alpha-NbO2 in I41/a, interstitial C by DFT (r2SCAN) (remark: this charge state isn't settled) → net atomic charge of C from Bader analysis, defect charge state +6 -0.51 e, net atomic charge of C from Bader analysis, defect charge state +4 -0.59 e, net atomic charge of C from Bader analysis, defect charge state +2 -0.48 e, net atomic charge of C from Bader analysis, defect charge state 0 -1.27 e
adsorbate-free α-Al2O3(0001), band of the Hf-O stretch of O bonded to Al and Hf (mixed with the antisymmetric Al-O stretch of O bonded to three Al and Hf; Al-O stretch of O bonded to three Al and Hf; one mode per cell) at the reacting site after the step HfCl3* → HfCl2* + Cl* (earlier: HfCl4 dissociates at its bond to Cl), 1.4 nm² supercell by DFT (PBEsol) (remark: not checked against measurements; other bonds also changed, which the equation doesn't show; the product may have lower forms; less sure, as it couples to atoms that were held) → IR intensity per cell with the field normal to the surface 82 km/mol
zinc-blende SiGe, Mn-on-Si substitution (Mn_Si), an ordered alloy, charge +1, spin 1, about Td symmetry, nucleus: Si with 4 Ge at 2.40 Å, 7.86 Å from the atom with the most spin, mean of 12 alike by hybrid DFT (HSE06) (remark: may be spin-contaminated) → integrated spin magnetization in the atom's Voronoi volume -0.013 electrons, site-projected net spin of p character (PAW sphere) -0.005 electrons, integrated d spin density inside the atomic PAW sphere -0.001 electrons
rutile GeO2 (P42/mnm) with Cl at 3.12% of the O positions and a dopant density of 2.2 × 10²¹ /cm³, neutral dopants in a periodic supercell, undoped r2SCAN lattice parameters, without SOC by TASK on r²SCAN geometries (remark: the same calculation in HSE06 missed its lab check) → rigid-band blue shift of the absorption edge of the undoped host at the same electron density 1.802 eV, m*e,opt of the undoped host in the RBA at matched carrier density 0.562 mₑ, unscreened intraband plasma energy ħω_p of the dopant-free host with the Fermi level rigidly shifted to the same electron density 2.34 eV
[Y(C3H2O4)2(H2O)5]⁻ dissolved in water, square antiprismatic, singlet, ligand bound by 3 carboxyl O; ligand, in any protonation state: malonate by ωB97M-V/SMD//B3LYP-D4 with no outer waters → minimum Wiberg bond order between Y and a carboxyl O of the ligand 0.39, highest WBI among the bonds from Y to the ligand's carboxyl O atoms 0.42, lowest Y–H2O bond order (Wiberg) 0.26, largest Wiberg index between yttrium and any aqua ligand 0.31
amorphous In-Zn oxide (In:Zn = 1:3), O atom (bonded to 1 In and 3 Zn; 3.63 Å from the defect) at an O vacancy (charge +2; the missing O was bonded to 1 In and 3 Zn; nearest metals Zn at 2.1 Å, Zn at 2.1 Å, In at 2.5 Å, Zn at 2.8 Å and In at 3.3 Å) by DFT (r2SCAN) (remark: such values missed their lab check; a learned potential made the glass) → ¹⁷O C_Q -2.69 MHz, η (EFG) 0.48
rhombohedral bismuth telluride, Ru-on-Bi substitution (Ru_Bi) by r²SCAN+rVV10 → net atomic charge of Ru from Bader analysis, defect charge state +1 0.25 e, net atomic charge of Ru from Bader analysis, defect charge state 0 0.20 e, net atomic charge of Ru from Bader analysis, defect charge state -1 0.09 e
surface reaction N2H4(ads) → 2 NH2(ads) on Rh(211) with 1.7 preadsorbed Cp ligands per nm², 1.78 nm² surface supercell by RPBE//rev-vdW-DF2 (remark: the search may have missed a lower arrangement of the layer; the clean surface's cell may differ in width) → ΔΔE_TS (covered − clean, each vs. gas phase) 0.34 eV
a-In-Ga-O (cation ratio In:Ga = 1:2), Ga atom (bonded to 4 O; 2.94 Å from the defect) at interstitial H (charge -1; as H on metal; nearest metals Ga at 1.7 Å, In at 1.9 Å, In at 2.4 Å, Ga at 2.9 Å and Ga at 3.4 Å) by DFT (r2SCAN) (remark: not checked against measurements; a learned potential made the glass; usually not the lowest form at this charge; without the cell's charged background, about 0.2 eV higher per unit of positive charge; with the core hole its sign may differ) → initial-state ΔBE(Ga 1s) vs. the Ga mean in the defect-free film -0.14 eV, initial-state Ga 1s core-level shift (CLS) from the same atom's binding energy in the pristine structure -0.02 eV
amorphous phase of In-Ga-Zn-O with 1:3:2 cation stoichiometry, O atom (of a hydroxyl; neighbours Ga at 1.87 Å (which has 4 O), In at 2.20 Å (5 O); H at 0.975 Å; 0.97 Å from the defect) at interstitial H (charge +1; as a hydroxyl; nearest metals Ga at 2.4 Å, In at 2.6 Å, Ga at 2.7 Å, Zn at 2.9 Å and Ga at 3.2 Å) by LAK with a full core hole on r²SCAN geometries (remark: such values missed their lab check; a learned potential made the glass) → shift in the O K-edge absorption threshold with respect to the same atom without the defect 2.40 eV, shift in the center of gravity of the O K-edge absorption relative to the same atom without the defect 1.22 eV
a-In-Zn-O (cation ratio In:Zn = 1:2), In atom (neighbours O at 2.08, 2.10, 2.12, 2.14 and 2.35 Å; nearest metal Zn at 3.00 Å; 2.36 Å from the defect) at an O vacancy (charge +2; the missing O was bonded to 2 In and 2 Zn; nearest metals In at 2.4 Å, Zn at 2.5 Å, Zn at 2.7 Å, In at 2.8 Å and Zn at 2.9 Å) by HSE06 on r²SCAN geometries (remark: such values missed their lab check, which had only other elements; a learned potential made the glass; includes a lasting rearrangement of the glass) → quadrupole coupling constant C_Q of ¹¹⁵In 156 MHz, η (EFG) 0.76
Ge (germanium), pair made of Ga on a lattice site and the O interstitial (Ga_Ge–O_i), defect charge -1, lattice constants taken from experiment by DFT (r2SCAN) (remark: such values missed their lab check; one k-point can split like atoms by about 0.3 eV) → defect-induced change in the 2p binding energy of one germanium atom 1.0 Å from the center of the defect (initial-state model, relative to the perfect crystal) -0.77 eV, defect-induced change in the 2p binding energy of one germanium atom 2.8 Å from the center of the defect (initial-state model, relative to the perfect crystal) -0.44 eV, initial-state Ge 2p core-level binding-energy shift relative to the perfect crystal, averaged over 2 atoms 3.1 Å from the defect center -0.46 eV, initial-state Ge 2p core-level binding-energy shift relative to the perfect crystal, averaged over 2 atoms 3.3 Å from the defect center -0.52 eV, initial-state Ge 2p core-level binding-energy shift relative to the perfect crystal, averaged over 2 atoms 3.7 Å from the defect center -0.27 eV, defect-induced change in the 2p binding energy of one germanium atom 3.8 Å from the center of the defect (initial-state model, relative to the perfect crystal) -0.50 eV